First-principles data

CdNa2SiSe2S2 (C2, #5) / HSEsol / theoretical energy gap: 3.0 eV